DFT results

O2 on O-precovered 1 ML Os/Ir(111) (3/4 ML O, -1.5% strain) | BEEF-vdW (Quantum ESPRESSO) | energy barrier for O2 dissociation: 0.50 eV | energy of dissociative adsorption of O2: -2.27 eV
O2 on O-precovered 1 ML Os/Zn(0001) (3/4 ML O, +8% strain) | PET-MAD (a learned potential) | energy barrier for O2 dissociation: 0.00 eV | energy of dissociative adsorption of O2: -4.91 eV
O2 on O-precovered 1 ML W/Re(0001) (3/4 ML O, -4.5% strain) | PET-MAD (a learned potential) | energy barrier for O2 dissociation: 0.00 eV | energy of dissociative adsorption of O2: -8.76 eV
O2 on the oxygen-precovered (111) surface of palladium (3/4 monolayer O) | PET-MAD (a learned potential) | energy barrier for O2 dissociation: 1.4 eV | energy of dissociative adsorption of O2: 0.151 eV
O2 with 1/4 ML coadsorbed O on a single-layer Ru film on Re(0001) | PET-MAD (a learned potential) | energy barrier for O2 dissociation: 0.00 eV | energy of dissociative adsorption of O2: -6.51 eV
O2 on bare Pt_ML/Ru(0001) | r2SCAN (VASP) | energy barrier for O2 dissociation: 0.65 eV | energy of dissociative adsorption of O2: -0.813 eV | work function prior to adsorption of O2: 5.47 eV
O2 on the bare Au(111) surface strained by +2% | the mean of r2SCAN and BEEF-vdW | energy barrier for O2 dissociation: 1.3 eV | energy of dissociative adsorption of O2: -0.278 eV | work function prior to adsorption of O2: 5.33 eV
O2/Mo(110) system without coadsorbates | the mean of r2SCAN and BEEF-vdW | energy barrier for O2 dissociation: 0.00 eV | energy of dissociative adsorption of O2: -8.25 eV | work function prior to adsorption of O2: 4.71 eV
O2/Os(0001) system at 3/4 ML O precoverage and -2.1% applied strain | the mean of r2SCAN and BEEF-vdW | energy barrier for O2 dissociation: 0.89 eV | energy of dissociative adsorption of O2: -1.91 eV | work function prior to adsorption of O2: 6.22 eV
O2 with 1/2 ML coadsorbed O on a single-layer Rh film on Ru(0001) | the mean of r2SCAN and BEEF-vdW | energy barrier for O2 dissociation: 0.26 eV | energy of dissociative adsorption of O2: -1.25 eV | work function prior to adsorption of O2: 6.31 eV
O2 on the oxygen-precovered (111) surface of rhodium (1/4 monolayer O) | r2SCAN (VASP) | energy barrier for O2 dissociation: 0.00 eV | energy of dissociative adsorption of O2: -2.88 eV | work function prior to adsorption of O2: 5.70 eV
O2 on the (111) face of iridium with 3/8 of a monolayer of O adatoms at sites away from the pair | r2SCAN (VASP) | energy barrier for O2 dissociation: 0.00 eV | energy of dissociative adsorption of O2: -2.19 eV | work function prior to adsorption of O2: 6.06 eV
O2 on the (111) face of platinum with 3/8 of a monolayer of O adatoms at sites away from the pair | the mean of r2SCAN and BEEF-vdW | energy barrier for O2 dissociation: 0.59 eV | energy of dissociative adsorption of O2: -0.333 eV | work function prior to adsorption of O2: 6.08 eV